We ran PBE on CsPt2Se3 (R-3m) (at 6 GPa) and found that its ΔV/V is -15.80 %.
When Ti3Nb3C4 (titanium niobium carbide) (P-3m1, #164) (at 10 GPa) is calculated with r²SCAN, the ΔV/V is -4.808 %.
When YNbO4 (P-4m2) (at 4 GPa) is calculated with PBEsol, the ΔV/V is -2.118 %.
We ran PBEsol on K2TaNbO6 (P4/mmm) (at 8 GPa) and found that its ΔV/V is -3.663 %.
We ran PBEsol on Co2Si (P63/mmc) (at 4 GPa) and found that its ΔV/V is -1.498 %.
We ran r²SCAN on InAl2PAs2 (I-4m2) (at 1 GPa) and found that its ΔV/V is -1.307 %.
We ran PBEsol on Cd2AsCl (P3m1, #156) (at 3 GPa) and found that its ΔV/V is -13.30 %.
We ran PBE+D3(BJ) on LiInPCl (R3m) (at 2 GPa) and found that its ΔV/V is -8.837 %.
We ran PBEsol on Pb2CoZnS4 (lead cobalt zinc sulfide) (P4/mmm, #123) (at 2 GPa) and found that its ΔV/V is -4.084 %.
We ran PBE on Li2BiSbO6 (P4/m) (at 9 GPa) and found that its ΔV/V is -6.379 %.
When GeBi2S2Te2 (I-4m2, #119) (at 2 GPa) is calculated with r²SCAN, the ΔV/V is -3.705 %.
When Zr3HfO8 (zirconium hafnium oxide) (R-3m, #166) (at 20 GPa) is calculated with PBEsol, the ΔV/V is -6.490 %.
When lutetium tantalate (P-4m2, #115) (at 20 GPa) is calculated with PBE, the ΔV/V is -8.876 %.
We ran r²SCAN+rVV10 on rhenium hexachloride (R-3, #148) (at 2 GPa) and found that its ΔV/V is -7.471 %.
When MgCoO2 (magnesium cobalt oxide) (R-3m, #166) (at 2 GPa) is calculated with PBEsol, the ΔV/V is -1.055 %.
When Li2ThN2 (lithium thorium nitride) (P-3, #147) (at 6 GPa) is calculated with r²SCAN, the ΔV/V is -4.581 %.
When Ga3InSe2S2 (P3m1, #156) (at 1.5 GPa) is calculated with PBE+D3(BJ), the ΔV/V is -4.157 %.
When HfCo5NiGe6 (hafnium cobalt nickel germanide) (Cmm2, #35) (at 15 GPa) is calculated with r²SCAN (remark: doubtful: the cells may be in different spin or electronic states, so their differences needn't come from the stated change), the ΔV/V is -7.645 %.
We ran PBEsol on hexagonal GaInO3 (P6_3/mmc, #194) (at 1.5 GPa) and found that its ΔV/V is -0.782 %.
We ran PBEsol on IrAg2CuAl2 (P-4m2) (at 8 GPa) and found that its ΔV/V is -5.880 %.
When NaLiNb2O6 (sodium lithium niobium oxide) (R3, #146) (at 1.5 GPa) is calculated with PBEsol, the ΔV/V is -1.353 %.
We ran PBE on 2H-SiC (P63mc) (at 15 GPa) and found that its ΔV/V is -6.042 %.
When Ga3AlP4 (gallium aluminum phosphide) (R3m, #160) (at 3 GPa) is calculated with PBE, the ΔV/V is -3.477 %.
When Cd4Mg2Se3Te3 (P3m1, #156) (at 1.5 GPa) is calculated with PBEsol, the ΔV/V is -3.139 %.
We ran r²SCAN+D3(BJ) on Ga2In2SSe3 (P3m1, #156) (at 2 GPa) and found that its ΔV/V is -5.558 %.
We ran PBEsol on Sc3InAl2N6 (scandium indium aluminum nitride) (P3m1, #156) (at 6 GPa) and found that its ΔV/V is -2.569 %.
When CrFe4B2Si (I4/mcm) (at 10 GPa) is calculated with PBEsol, the ΔV/V is -4.123 %.
When GeSnS2 (P4mm, #99) (at 2 GPa) is calculated with rev-vdW-DF2, the ΔV/V is -5.919 %.
When HfWO5 (I4mm) (at 6 GPa) is calculated with PBE, the ΔV/V is -4.627 %.
We ran PBEsol on Mg4Ga2O7 (magnesium gallium oxide) (P6_3/mmc, #194) (at 16 GPa) and found that its ΔV/V is -8.598 %.
We ran LDA on PbRu2SnO6 (lead ruthenium tin oxide) (P4/mmm, #123) (at 2 GPa) and found that its ΔV/V is -0.889 %.
When Li2AgNbO4 (lithium silver niobium oxide) (P-6m2, #187) (at 12 GPa) is calculated with PBEsol, the ΔV/V is -12.39 %.